Computed values

When Ge in Fd3̄m (constant hydrostatic P = 8 GPa, tension ∥ [100], other σ_ij relaxed, σ and ε referenced to the state under P alone) is calculated with r2SCAN meta-GGA, the lateral strain normal to both the tensile axis and [010] at 1% elongation is -0.3 %, the lateral strain normal to both the tensile axis and [010] at 2.5% elongation is -0.8 %, the lateral strain normal to both the tensile axis and [010] at 5% elongation is -1.5 %, the lateral strain normal to both the tensile axis and [010] at 7.5% elongation is -2.1 %, the lateral strain normal to both the tensile axis and [010] at 10% elongation is -2.7 % and the lateral strain normal to both the tensile axis and [010] at 12.5% elongation is -3.2 %.

We ran r2SCAN meta-GGA on InP in F4̄3m (constant hydrostatic P = 8 GPa, tension ∥ [111], other σ_ij relaxed, σ and ε referenced to the state under P alone) and found that its lateral strain normal to both the tensile axis and [11̄0] at 1% elongation is -0.3 %, its lateral strain normal to both the tensile axis and [11̄0] at 2.5% elongation is -0.7 %, its lateral strain normal to both the tensile axis and [11̄0] at 5% elongation is -1.4 %, its lateral strain normal to both the tensile axis and [11̄0] at 7.5% elongation is -2.1 %, its lateral strain normal to both the tensile axis and [11̄0] at 10% elongation is -2.7 % and its lateral strain normal to both the tensile axis and [11̄0] at 12.5% elongation is -3.1 %.

When AlN in P6₃mc (wurtzite-type, stretched along [21̄1̄0] with transverse and shear stresses relaxed to zero) is calculated with r2SCAN meta-GGA, the lateral strain normal to both the tensile axis and [0001] at 15% elongation is -5.2 %, the lateral strain normal to both the tensile axis and [0001] at 16.5% elongation is -5.8 %, the lateral strain normal to both the tensile axis and [0001] at 17% elongation is -6.1 %, the lateral strain normal to both the tensile axis and [0001] at 17.5% elongation is -6.2 % and the lateral strain normal to both the tensile axis and [0001] at 17.8% elongation is -6.0 %.

When AlNi in Pm3̄m (under [111] uniaxial compressive stress) is calculated with r2SCAN meta-GGA (remark: past the first instability in r2SCAN), the strain perpendicular to both the compression axis and [11̄0] at 24% axial shortening is 5.4 %, the strain perpendicular to both the compression axis and [11̄0] at 26% axial shortening is 6.0 %, the strain perpendicular to both the compression axis and [11̄0] at 28% axial shortening is 6.8 % and the strain perpendicular to both the compression axis and [11̄0] at 30% axial shortening is 7.5 %.

When GaAs in F4̄3m ([100] tensile test under a steady hydrostatic tensile preload of 2 GPa, otherwise free to deform, stress and strain zeroed after preloading) is calculated with r2SCAN meta-GGA, the lateral strain in the [010] direction at 30% elongation is -4.0 %, the lateral strain in the [010] direction at 32.5% elongation is -4.2 %, the lateral strain in the [010] direction at 35% elongation is -4.6 % and the lateral strain in the [010] direction at 37.5% elongation is -5.5 %.

When an ordered alloy with Ge on 1 of 32 Si sites in Si in Fd-3m (neutral Si31Ge cell of symmetry I-43m, in tension along [111], other stresses relaxed) is calculated with r2SCAN meta-GGA, the lateral strain normal to both the tensile axis and [11̄0] at 15% elongation is -1.5 %, the lateral strain normal to both the tensile axis and [11̄0] at 17.5% elongation is -1.6 %, the lateral strain normal to both the tensile axis and [11̄0] at 20% elongation is -1.7 % and the lateral strain normal to both the tensile axis and [11̄0] at 22.5% elongation is -1.7 %.

We ran r2SCAN meta-GGA on MoP in P-6m2 (WC-type structure, in tension along [10-10], other stresses relaxed) and found that its lateral strain in the [1̄21̄0] direction at 15% elongation is -2.6 %, its lateral strain in the [1̄21̄0] direction at 17.5% elongation is -2.8 %, its lateral strain in the [1̄21̄0] direction at 18.4% elongation is -2.8 %, its lateral strain in the [1̄21̄0] direction at 20% elongation is -2.8 % and its lateral strain in the [1̄21̄0] direction at 22.5% elongation is -2.4 %.

When InAs in F4̄3m (under uniaxial tension along [110], all other stress components relaxed) is calculated with r2SCAN meta-GGA, the lateral strain in the [001] direction at 15% elongation is -9.3 %, the lateral strain in the [001] direction at 17.5% elongation is -11.2 %, the lateral strain in the [001] direction at 20% elongation is -13.2 %, the lateral strain in the [001] direction at 22.5% elongation is -15.5 %, the lateral strain in the [001] direction at 25% elongation is -18.3 % and the lateral strain in the [001] direction at 27.5% elongation is -22.2 %.

We ran r2SCAN meta-GGA on Si₃N₄ in P6₃/m (β-Si₃N₄-type phase, compressive loading in the [21̄1̄0] direction, remaining stresses relaxed to zero) and found that its transverse strain along [0001] at 0.8% compressive strain is 0.1 %, its transverse strain along [0001] at 2% compressive strain is 0.2 %, its transverse strain along [0001] at 4% compressive strain is 0.5 %, its transverse strain along [0001] at 6% compressive strain is 0.8 %, its transverse strain along [0001] at 8% compressive strain is 1.2 % and its transverse strain along [0001] at 10% compressive strain is 1.7 %.

We ran r2SCAN meta-GGA on BaTiO3 in P4mm (tetragonal perovskite structure, in tension along [100], other stresses relaxed) (remark: in r2SCAN the structure is unstable, or nearly so, even before it's strained) and found that its lateral strain normal to both the tensile axis and [010] at 30% elongation is -5.8 % and its lateral strain normal to both the tensile axis and [010] at 32.5% elongation is -5.9 %.

We ran r2SCAN meta-GGA on NiSi in Pnma (MnP prototype, b < a < c setting, [010] tensile loading, other stresses relaxed to zero) and found that its lateral strain in the [100] direction at 1% elongation is -0.4 %, its lateral strain in the [100] direction at 2.5% elongation is -1.0 %, its lateral strain in the [100] direction at 5% elongation is -2.0 %, its lateral strain in the [100] direction at 7.5% elongation is -2.7 %, its lateral strain in the [100] direction at 8.8% elongation is -3.1 % and its lateral strain in the [100] direction at 10% elongation is -3.2 %.

When Cu in Fm3̄m (constant hydrostatic P = 4 GPa, tension ∥ [100], other σ_ij relaxed, σ and ε referenced to the state under P alone) is calculated with r2SCAN meta-GGA (remark: past the first instability in r2SCAN), the lateral strain in the [010] direction at 10% elongation is -3.3 %, the lateral strain in the [010] direction at 12.5% elongation is -3.9 %, the lateral strain in the [010] direction at 15% elongation is -4.3 %, the lateral strain in the [010] direction at 17.5% elongation is -4.8 %, the lateral strain in the [010] direction at 20% elongation is -5.1 % and the lateral strain in the [010] direction at 22.5% elongation is -5.4 %.

We ran r2SCAN meta-GGA on C in Fd3̄m (under uniaxial tension along [210], all other stress components relaxed) (remark: past the first instability in r2SCAN) and found that its lateral strain normal to both the tensile axis and [001] at 20% elongation is -0.2 %, its lateral strain normal to both the tensile axis and [001] at 22.5% elongation is -0.1 %, its lateral strain normal to both the tensile axis and [001] at 25% elongation is -0.1 %, its lateral strain normal to both the tensile axis and [001] at 27.5% elongation is -0.1 % and its lateral strain normal to both the tensile axis and [001] at 30% elongation is -0.1 %.

When TiN in Fm3̄m ([111] tensile test under a steady hydrostatic tensile preload of 2 GPa, otherwise free to deform, stress and strain zeroed after preloading) is calculated with r2SCAN meta-GGA (remark: past the first instability in r2SCAN), the lateral strain normal to both the tensile axis and [11̄0] at 30% elongation is -3.5 %, the lateral strain normal to both the tensile axis and [11̄0] at 32.5% elongation is -3.5 %, the lateral strain normal to both the tensile axis and [11̄0] at 35% elongation is -3.5 %, the lateral strain normal to both the tensile axis and [11̄0] at 37.5% elongation is -3.5 %, the lateral strain normal to both the tensile axis and [11̄0] at 40% elongation is -3.6 % and the lateral strain normal to both the tensile axis and [11̄0] at 42.5% elongation is -3.6 %.

We ran r2SCAN meta-GGA on CoSi₂ in Fm3̄m (fluorite lattice, [100] tensile loading under constant 4 GPa hydrostatic confinement, all other strains free to relax, stress and strain as increments from the hydrostatic preload) (remark: run without spin, though a magnetic state lies lower at the highest stress; past the first instability in r2SCAN) and found that its lateral strain in the [010] direction at 45% elongation is -9.5 %, its lateral strain in the [010] direction at 47.5% elongation is -9.7 %, its lateral strain in the [010] direction at 50% elongation is -9.9 %, its lateral strain in the [010] direction at 52.5% elongation is -10.1 %, its lateral strain in the [010] direction at 55% elongation is -10.3 % and its lateral strain in the [010] direction at 57.5% elongation is -10.4 %.

When SiO₂ in P3₁21 (α-quartz, uniaxial compression along [21̄1̄0], all other stress components relaxed) is calculated with r2SCAN meta-GGA, the strain perpendicular to both the compression axis and [011̄0] at 12% axial shortening is 0.6 %, the strain perpendicular to both the compression axis and [011̄0] at 14% axial shortening is 0.7 %, the strain perpendicular to both the compression axis and [011̄0] at 16% axial shortening is 0.9 %, the strain perpendicular to both the compression axis and [011̄0] at 18% axial shortening is 1.3 %, the strain perpendicular to both the compression axis and [011̄0] at 19% axial shortening is 1.5 % and the strain perpendicular to both the compression axis and [011̄0] at 20% axial shortening is 1.8 %.

We ran r2SCAN meta-GGA on MgO in Fm3̄m (under uniaxial tension along [110], all other stress components relaxed) (remark: past the first instability in r2SCAN) and found that its lateral strain in the [001] direction at 32.5% elongation is -8.0 %.

We ran r2SCAN meta-GGA on Al₂Au in Fm3̄m (C1 (fluorite) structure, fully relaxed tensile deformation in the [100] direction) (remark: past the first instability in r2SCAN) and found that its lateral strain normal to both the tensile axis and [010] at 17.5% elongation is -5.9 %, its lateral strain normal to both the tensile axis and [010] at 20% elongation is -6.5 %, its lateral strain normal to both the tensile axis and [010] at 22.5% elongation is -7.0 %, its lateral strain normal to both the tensile axis and [010] at 25% elongation is -7.5 %, its lateral strain normal to both the tensile axis and [010] at 27.5% elongation is -8.0 % and its lateral strain normal to both the tensile axis and [010] at 30% elongation is -8.3 %.

We ran r2SCAN meta-GGA on TaN in P6̄m2 (WC structure, under uniaxial tensile stress along [101̄1]) and found that its lateral strain in the [1̄21̄0] direction at 12.5% elongation is -2.0 %, its lateral strain in the [1̄21̄0] direction at 13.8% elongation is -2.1 % and its lateral strain in the [1̄21̄0] direction at 15% elongation is -2.2 %.

We ran r2SCAN meta-GGA on Ir in Fm-3m (under a constant hydrostatic pressure of 8 GPa, in tension along [111], other stresses relaxed, stress and strain counted from the hydrostatic state) (remark: past the first instability in r2SCAN) and found that its lateral strain in the [11̄0] direction at 10% elongation is -1.6 %, its lateral strain in the [11̄0] direction at 12.5% elongation is -1.9 %, its lateral strain in the [11̄0] direction at 15% elongation is -2.3 %, its lateral strain in the [11̄0] direction at 17.5% elongation is -2.6 %, its lateral strain in the [11̄0] direction at 20% elongation is -2.9 % and its lateral strain in the [11̄0] direction at 22.5% elongation is -3.2 %.

When Rh in Fm3̄m (constant hydrostatic P = 8 GPa, tension ∥ [100], other σ_ij relaxed, σ and ε referenced to the state under P alone) is calculated with r2SCAN meta-GGA (remark: run without spin, though a magnetic state lies lower at the highest stress), the lateral strain normal to both the tensile axis and [010] at 1% elongation is -0.3 %, the lateral strain normal to both the tensile axis and [010] at 2.5% elongation is -0.7 %, the lateral strain normal to both the tensile axis and [010] at 5% elongation is -1.4 %, the lateral strain normal to both the tensile axis and [010] at 7.5% elongation is -2.0 % and the lateral strain normal to both the tensile axis and [010] at 10% elongation is -2.6 %.

When WSi₂ in I4/mmm (C11b structure, uniaxial tension along [100], all other stress components relaxed) is calculated with r2SCAN meta-GGA, the lateral strain in the [010] direction at 1% elongation is -0.2 %, the lateral strain in the [010] direction at 2.5% elongation is -0.6 %, the lateral strain in the [010] direction at 5% elongation is -1.1 %, the lateral strain in the [010] direction at 7.5% elongation is -1.6 %, the lateral strain in the [010] direction at 10% elongation is -2.2 % and the lateral strain in the [010] direction at 12.5% elongation is -2.8 %.

We ran DFT (PBEsol) on Co in P6₃/mmc (constant hydrostatic P = 8 GPa, tension ∥ [21̄1̄0], other σ_ij relaxed, σ and ε referenced to the state under P alone) and found that its lateral strain normal to both the tensile axis and [0001] at 10% elongation is -4.6 %.

When W in Im3̄m (under [110] uniaxial compressive stress) is calculated with r2SCAN meta-GGA, the strain perpendicular to both the compression axis and [001] at 11.2% axial shortening is 3.5 %, the strain perpendicular to both the compression axis and [001] at 12% axial shortening is 3.7 %, the strain perpendicular to both the compression axis and [001] at 12.5% axial shortening is 3.7 %, the strain perpendicular to both the compression axis and [001] at 13% axial shortening is 3.8 % and the strain perpendicular to both the compression axis and [001] at 14% axial shortening is 3.7 %.

When Ta in Im-3m (in tension along [221], other stresses relaxed) is calculated with r2SCAN meta-GGA, the lateral strain normal to both the tensile axis and [11̄0] at 15% elongation is -6.0 %, the lateral strain normal to both the tensile axis and [11̄0] at 17.5% elongation is -6.8 % and the lateral strain normal to both the tensile axis and [11̄0] at 20% elongation is -7.7 %.

We ran r2SCAN meta-GGA on Al in Fm3̄m (under uniaxial tension along [111], all other stress components relaxed) (remark: past the first instability in r2SCAN) and found that its lateral strain normal to both the tensile axis and [11̄0] at 17.5% elongation is -2.7 %, its lateral strain normal to both the tensile axis and [11̄0] at 20% elongation is -2.9 %, its lateral strain normal to both the tensile axis and [11̄0] at 22.5% elongation is -3.1 %, its lateral strain normal to both the tensile axis and [11̄0] at 25% elongation is -3.3 %, its lateral strain normal to both the tensile axis and [11̄0] at 27.5% elongation is -3.4 % and its lateral strain normal to both the tensile axis and [11̄0] at 30% elongation is -3.5 %.

We ran r2SCAN meta-GGA on Ga2O3 in C2/m (β-gallia-type structure, axes b < c < a, β = 104°, in tension along [101], other stresses relaxed) and found that its lateral strain in the [010] direction at 10.9% elongation is -2.7 %, its lateral strain in the [010] direction at 11.7% elongation is -2.8 % and its lateral strain in the [010] direction at 12.5% elongation is -3.0 %.

When Ru in P6₃/mmc (constant hydrostatic P = 8 GPa, tension ∥ [21̄1̄0], other σ_ij relaxed, σ and ε referenced to the state under P alone) is calculated with r2SCAN meta-GGA, the lateral strain normal to both the tensile axis and [0001] at 13.8% elongation is -4.0 % and the lateral strain normal to both the tensile axis and [0001] at 15% elongation is -4.5 %.

When Al₂O₃ in R3̄c (corundum-type, under uniaxial compressive stress along [21̄1̄0]) is calculated with r2SCAN meta-GGA, the strain perpendicular to both the compression axis and [011̄0] at 0.8% axial shortening is 0.1 %, the strain perpendicular to both the compression axis and [011̄0] at 2% axial shortening is 0.4 %, the strain perpendicular to both the compression axis and [011̄0] at 4% axial shortening is 0.7 %, the strain perpendicular to both the compression axis and [011̄0] at 6% axial shortening is 1.2 %, the strain perpendicular to both the compression axis and [011̄0] at 8% axial shortening is 1.6 % and the strain perpendicular to both the compression axis and [011̄0] at 10% axial shortening is 2.2 %.

When ZrO₂ in P4₂/nmc (tetragonal structure, in tension along [001], other stresses relaxed) is calculated with r2SCAN meta-GGA (remark: past the first instability in r2SCAN), the lateral strain normal to both the tensile axis and [100] at 5% elongation is -0.5 %, the lateral strain normal to both the tensile axis and [100] at 7.5% elongation is -0.6 %, the lateral strain normal to both the tensile axis and [100] at 10% elongation is -0.8 %, the lateral strain normal to both the tensile axis and [100] at 12.5% elongation is -0.9 %, the lateral strain normal to both the tensile axis and [100] at 15% elongation is -1.1 % and the lateral strain normal to both the tensile axis and [100] at 17.5% elongation is -1.2 %.

We ran r2SCAN meta-GGA on AlRu in Pm3̄m (constant hydrostatic P = 8 GPa, tension ∥ [111], other σ_ij relaxed, σ and ε referenced to the state under P alone) (remark: run without spin, though a magnetic state lies lower at the highest stress) and found that its lateral strain in the [11̄0] direction at 1% elongation is -0.3 %, its lateral strain in the [11̄0] direction at 2.5% elongation is -0.6 %, its lateral strain in the [11̄0] direction at 5% elongation is -1.3 %, its lateral strain in the [11̄0] direction at 7.5% elongation is -1.9 %, its lateral strain in the [11̄0] direction at 10% elongation is -2.5 % and its lateral strain in the [11̄0] direction at 12.5% elongation is -3.1 %.

We ran r2SCAN meta-GGA on ScAl₃ in Pm3̄m (L1_2 structure, uniaxial tension along [100], all other stress components relaxed) (remark: past the first instability in r2SCAN) and found that its lateral strain normal to both the tensile axis and [010] at 30% elongation is -3.3 %, its lateral strain normal to both the tensile axis and [010] at 32.5% elongation is -3.5 % and its lateral strain normal to both the tensile axis and [010] at 35% elongation is -3.8 %.